DFT results

With rev-vdW-DF2, we obtain for Ni(CH2CHCH2)Cp adsorbed on Ni/Si-terminated NiSi(111) a shortest bond from adsorbate Ni to surface Si of 2.31 Å, a shortest bond from adsorbate C to surface Si of 1.91 Å, a longest Ni-C bond length within the adsorbate of 2.20 Å and a longest C-C bond length within the adsorbate of 1.50 Å.
Calculations on Ni(PF3)2 adsorbed on Ni-terminated δ-Ni2Si(100) (axes b < a < c) with rev-vdW-DF2 (remark: some starts fell apart, so it may be short-lived) yield a shortest bond from adsorbate Ni to surface Si of 2.13 Å, a shortest bond from adsorbate Ni to surface Ni of 2.46 Å, a shortest bond from adsorbate P to surface Ni of 2.06 Å, a longest Ni-P bond length within the adsorbate of 2.79 Å and a longest F-P bond length within the adsorbate of 1.60 Å.
With rev-vdW-DF2, we obtain for Ni(CH3N(CH3)CHCH(CH3)O)/NiSi2(111) (Si-terminated) a shortest bond from adsorbate Ni to surface Si of 2.24 Å, a shortest bond from adsorbate Ni to surface Ni of 2.57 Å, a shortest bond from adsorbate O to surface Si of 1.69 Å, a shortest bond from adsorbate C to surface Si of 1.97 Å, a longest C-C bond length within the adsorbate of 1.55 Å and a C-O bond length within the adsorbate of 1.44 Å.